Simulation summary

According to SevenNet-l3i5 (machine-learned potential), Pb3MgS2Se2 [R-3m, No. 166] has a formation energy per atom of -0.71 eV/atom.

According to GAM, Pt2VZrSe8 [P2/m, No. 10] (remark: doubtful: it includes the strain energy of another functional's geometry) has a formation energy per atom of -0.26 eV/atom.

At the r²SCAN-L level, Cs6H2ClF3 [Cm, No. 8] (remark: doubtful: it includes the strain energy of another functional's geometry) shows a formation energy per atom of -1.80 eV/atom.

According to HSE06, ZnTa3 [Pm-3n, No. 223] has a formation energy per atom of 0.09 eV/atom.

According to PBEsol, Mg3PbZn2S6 [P1] has a formation energy per atom of -1.00 eV/atom.

At the HSE06 level, CdAg2GeSSe3 [Aem2, No. 39] shows a formation energy per atom of -0.41 eV/atom.

When ThOF2 (phase not stated) is measured, the formation enthalpy is -1665.2 kJ/mol, or -4.3147 eV/atom (298 K). At the HSE06 level, ThOF2 [Pmmn, No. 59] (remark: doubtful: it includes the strain energy of another functional's geometry) shows a formation energy per atom of -4.10 eV/atom.

At the PET-OMat-S+D3(BJ) (machine-learned potential) level, GaAgMgSe3 [Cm, No. 8] shows a formation energy per atom of -0.65 eV/atom.

At the PBEsol level, NiRhVTi5 [Pmm2, No. 25] shows a formation energy per atom of -0.31 eV/atom.

At the PBEsol level, Zn2BeTe3 [Cmc21, No. 36] shows a formation energy per atom of -0.37 eV/atom.

At the r2SCAN level, Al5PdLa [P4/mmm, No. 123] shows a formation energy per atom of -0.48 eV/atom.

At the PBEsol level, Ir2Nb5Ti [P-4m2, No. 115] shows a formation energy per atom of -0.48 eV/atom.